crystal & system & theory & remark & total infrared stretching intensity before the reaction step, polarised perpendicular to the surface [km/mol] \\
\hline
silicon (100)-(2×1) surface with one OH group and one hydrogen atom per dimer and the groups lined up on one side of the row & those unreacted O-H bonds that were held in place (2 per cell) around the step O-H* + O-HfCl3* → (O)2HfCl2* + HCl (earlier: HfCl4 binds at O-H and loses Cl as HCl), 1.2 nm² cell & finite-field PBEsol & not checked against measurements; each bond is taken as a local mode & 33 \\
(101)-oriented alpha-cristobalite SiO$_{2}$ with 4.9 Q3 Si-OH surface sites per nm² & those unreacted O-H bonds that were held in place (3 per cell) around the step O-HfCl3* + MeNH2 → O-HfCl2(NHMe)* + HCl (earlier: HfCl4 binds at O-H and loses Cl as HCl), 1.6 nm² cell & finite-field PBEsol & not checked against measurements; another conformer than in r2SCAN+rVV10; each bond is taken as a local mode & 30 \\